r2SCAN+rVV10 predicts that tetragonal (P42/nmc) ZrO2 with Al on 3.12% of the cation sites and H on 1.56% of the anion sites (stress-free, one quasi-random Zr31AlO63H cell) has a mean Born effective charge of Al of 3.24 e, a mean Born effective charge of Zr of 5.42 e, a mean Born effective charge of O of -2.70 e and a mean Born effective charge of H of -0.98 e.